formula; space group; system; method; average bond length from Pb to its 8 closest atoms [Å]; average bond length from Nb to its 8 closest atoms [Å]
NbPbSi2C2Sn2; Pm; 1 + 1 superlattice; PBEsol; 3.198; 2.992